First-principles data

compound; space group; system; functional; remark; result
Mn3Sn; P63/mmc; at 2 GPa; DFT-r2SCAN; doubtful; orbital moment of the most magnetic element 0.007 Bohr magnetons
Co₄Ni₃Cu; P2/m, monoclinic; -; SevenNet-l3i5 (machine-learned potential); -; formation energy from the elements 0.01 eV atom⁻¹
LiBi₄Sb₃O₁₄; C2/c, monoclinic; -; DFT-r2SCAN; -; mean atomic volume 13.4 Å^3/atom
V2AlC; P63/mmc; on the lattice of Ta2AlC; DFT-PBEsol; -; "average nearest-neighbor distance ⟨d_NN⟩ 2.298 Å; mean bond length between the V site and its 3 nearest neighbours 2.072 Å"
BaCaMg4As4; Cmme; -; LMBJ; -; m_e* 0.32 m0
ordered Sn₀.₅Si₀.₅O₂; F4̄3m, cubic; -; DFT-HSE06; -; frequency of the lowest Γ-point optical mode (negative values denote imaginary frequencies) -111.3 cm^-1
ZnVO₃; R3̄, rhombohedral; -; DFT-PBEsol; -; calculated VBM–CBM gap 0.00 eV
1T-vanadium(IV) sulfide; P3̄m1, trigonal; at 6 GPa; SCAN+rVV10; -; mean atomic volume 15.4 Å^3/atom